DFT results

crystal, space group, theory, distance to the next valence band [eV]
Cs3BaMg2H9, P-3m1, r2SCAN, 0.00
ordered AgGa₀.₅Al₀.₅S₂, I4̄, r2SCAN, 0.22
Ta₉O₂₁(PO₄), I4̄, r2SCAN, 0.00
CsTlGeO4, P21/m, r2SCAN, 0.03
Er₂CI₂, P3̄m1, r2SCAN+rVV10, 0.00
AlI₂Cl, Cm, r2SCAN+rVV10, 0.55
Na14Mg2O9, P-3, r2SCAN, 0.00
C₁₃H₁₄ClN₃O₂, P2₁, r2SCAN+rVV10, 0.00